Calculated properties

- CaWMoO7 (P1, triclinic): DFT-r2SCAN formation energy -2.49 eV per atom
- Sr2MnSiO6 (P21/m): r2SCAN+U net magnetic moment 0.00 μB per atom
- Tl5Nb2S4Br9 (Immm, orthorhombic): r2SCAN+rVV10 formation energy -0.98 eV per atom
- Si3H3OBr7·H2O (P1): r2SCAN+D4 (remark: without LO-TO splitting) highest zone-center phonon frequency 3785 cm⁻¹
- Gd2NiIr3Si4 (P-4m2, tetragonal): DFT-r2SCAN formation energy -1.06 eV per atom
- CeNF (P4/nmm, tetragonal): DFT-r2SCAN net magnetic moment 0.00 μB per atom
- YAuGe (P-6m2, hexagonal): DFT-r2SCAN formation energy -0.90 eV per atom
- NbRhSb (F-43m, cubic): DFT-r2SCAN net magnetic moment 0.33 μB per atom
- CaMn2TeCl4 (P-3m1, trigonal): PBE+U net magnetic moment 0.00 μB per atom
- PaUTi (P-6m2): DFT-r2SCAN (remark: the magnetic order is undecided) net magnetic moment 0.16 μB per atom
- Sc2RhIr4AlB2 (P4/mbm, tetragonal), compare: elements: RPBE volume in RPBE 13.63 Å³ per atom, formation energy in RPBE -0.908 eV per atom
- Th3PaO8 (R-3m, rhombohedral): DFT-r2SCAN formation energy -4.10 eV per atom